Simulation summary

GaAlSb2 (R3m), +3.38% shear strain between [1-100] and [11-20] / DFT (PBEsol) (remark: without LO-TO splitting) / highest Γ-point phonon frequency: 317 1/cm
SrCaTe2 (R-3m, rhombohedral) / DFT-LDA (remark: without LO-TO splitting) / highest Γ-point phonon frequency: 201 1/cm
Li3Co2NbO6 (C2/m) / MACE-MPA-0 (machine-learned potential) (remark: without LO-TO splitting) / highest Γ-point phonon frequency: 623 1/cm
ThGa2 (I41/amd, tetragonal), +1.6% biaxial strain parallel to (001) / r2SCAN meta-GGA (remark: without LO-TO splitting) / highest Γ-point phonon frequency: 263 1/cm
KInSn (F-43m) / DFT (PBEsol) (remark: without LO-TO splitting) / highest Γ-point phonon frequency: 166 1/cm
CuInF4 (C2/m, monoclinic) / PET-OMat-S+D3(BJ) (machine-learned potential) (remark: without LO-TO splitting) / highest Γ-point phonon frequency: 454 1/cm
InBNP (P3m1), at 5 GPa / DFT (PBE) (remark: without LO-TO splitting) / highest Γ-point phonon frequency: 934 1/cm
Al6P2As3Sb (Cm, monoclinic), +1.6% strain along [001], no Poisson relaxation / DFT (PBE) (remark: without LO-TO splitting) / highest Γ-point phonon frequency: 383 1/cm
InGa3N3As (Amm2, orthorhombic) / GFN1-xTB (tight binding) (remark: without LO-TO splitting) / highest Γ-point phonon frequency: 449 1/cm
ZrSi5N8 (I-4, tetragonal) / DFT (PBEsol) (remark: without LO-TO splitting) / highest Γ-point phonon frequency: 962 1/cm
InGaN2 (P3m1, trigonal) / PBEsol+D3 (remark: without LO-TO splitting) / highest Γ-point phonon frequency: 667 1/cm
NbSeS (P-6m2, hexagonal) / PBE+D3(BJ) (remark: without LO-TO splitting) / highest Γ-point phonon frequency: 380 1/cm